cubic copper (Cu) (Fm-3m), cleavage along a (100) plane decorated with He interstitials, helium sheet concentration 3.92/nm², equivalent to 1 in every 4 primitive planar cells, neutral supercell, split at an interlayer distance of 1.79 Å; PBEsol on rescaled r2SCAN geometries (remark: not checked against measurements); change in relaxed work of separation per He atom (bulk-to-surface segregation energy, negative if embrittling) -4.23 eV; relative change in relaxed cleavage energy compared with the pristine crystal -73.3 %; relaxed work of separation W_sep (both surfaces combined) 0.971 J/m2
(111)-oriented germanium in which every top surface atom carries one H atom, etch step (*Ge)SiF3 → *GeF + SiF2(g) (SiF2 leaving), 1.25 nm² slab model; HSE06-D3(BJ)//r2SCAN+rVV10 with a CCSD(T) cluster correction (remark: not checked against measurements); reaction energy to the adsorbed final state, before desorption 2.68 eV
monoclinic arsenic triselenide, Ir_As, 4e site, 3 × Se at avg. 2.43 Å, all Δμ = 0 vs. the pure elements; rev-vdW-DF2 with HSE06 band edges (remark: a lower state may be missing; not checked against measurements); ΔHf (EF = E_VBM + Eg/2) 1.20 eV; equilibrium charge state for a mid-gap Fermi level 0.00 e
Ga-N bond breaking by HF(aq) in GaN modeled as a Ga(OH)F(H2O)-NHGa(OH)2(H2O) cluster, microsolvated by 3 extra waters, 1 mol/L etchant, metal binds the entering ligand first; B3LYP-D4/C-PCM (remark: this method missed its lab check; the metal has fewer neighbors than in many solids, so may react far more easily than its film; the metal may hold too few waters; ωB97M-V's barriers on metals are below measured ones; forms with a further bridge, which can be much lower, were left out); free energy rise between the two structures that determine the ωB97M-V barrier (25 °C) 62.5 kJ/mol
hexagonal cadmium selenide (CdSe) (P63mc), wurtzite phase, under pure shear stress on the (0001) plane in the [2-1-10] direction; r2SCAN meta-GGA; G (small strain) 12.9 GPa
SiH3CH3(ads) on C54-TiSi2(111) (Si-term., 10.3 Cl/nm² preadsorbed), lateral cell area: 1.36 nm²; rev-vdW-DF2 (remark: the surface itself rearranges; the layer rearranges into a lower form than its reference; may include a further rebuilding of the surface); Bader charge on the adsorbate (net) 0.00 e; adsorption-induced work function change 0.05 eV; largest harmonic frequency of the adsorbed species 3029 1/cm
gas-phase dissociation SeH(hmds)⁺ → Se(hmds)⁺ + H, hmds: bis(trimethylsilyl)amido; ωB97M-V//ωB97X-D3(BJ) (remark: not checked against measurements; a ground state's spin is unsure); fragmentation energy at 0 K 2.87 eV
α-AlF3(01-12) + 1 AlF3, reaction Al(CH3COO)2* + F* + CH3COOH(g) → Al(CH3COO)3* + HF(g) at the added Al atom (originally bonded to 5 F), A = 1.92 nm² per surface cell; ωB97M-V//r2SCAN+rVV10 (remark: not checked against measurements; a state is an ion pair, not a neutral adsorbed molecule; a state may be metastable); reaction energy ΔE for taking up the ligand 0.11 eV
BN (F-43m), recoiling N atom, bonded to 4 B, 184-atom cell at 0 K, kicked along [0.17 -1 0.01], 48° from pointing at a bonded neighbour, on a line that passes 0.6 Å from the N atom 3.6 Å ahead; r2SCAN molecular dynamics (remark: not checked against measurements; from the kinematics of one head-on collision with a free atom); kinematic threshold energy Eth of incident H ions for any lasting lattice damage 113 eV; kinematic threshold energy Eth of incident He ions for any lasting lattice damage 41.1 eV; kinematic threshold energy Eth of incident B ions for any lasting lattice damage 28.9 eV; kinematic threshold energy Eth of incident F ions for any lasting lattice damage 29.1 eV; kinematic threshold energy Eth of incident Ar ions for any lasting lattice damage 36.9 eV; kinematic threshold energy Eth of incident As ions for any lasting lattice damage 53.5 eV
gallium nitride (GaN), nearest-neighbor In_Ga–v_Ga pair, charge -2, spin 1/2, about Cs symmetry, nucleus: Ga with 4 N at 1.93 to 1.96 Å, 3.02 Å from the atom with the most spin; PBEsol on HSE06 geometries (remark: the isotropic part lacks core polarization); isotropic hyperfine parameter a(⁶⁹Ga) -7.87 MHz; Ga-69 dipolar hyperfine constant A_dip (A∥ = A_iso + 2A_dip) 0.30 MHz
gallium zinc oxide (amorphous, 1 Ga per 1 Zn), Ga atom (bonded to 4 O at 1.80 to 1.88 Å), quenched, defect-free, sample ID 3; HSE06 on r2SCAN geometries (remark: such values missed their lab check; a learned potential made the glass); ⁷¹Ga C_Q 14.8 MHz
amorphous In-Ga-Zn-O (In:Ga:Zn = 1:3:6), Ga atom (bonded to 5 O at 1.79 to 2.27 Å), quenched, defect-free, sample ID 5; HSE06 on r2SCAN geometries (remark: such values missed their lab check; a learned potential made the glass; the sign means little, as η is near 1); ⁷¹Ga C_Q 28.9 MHz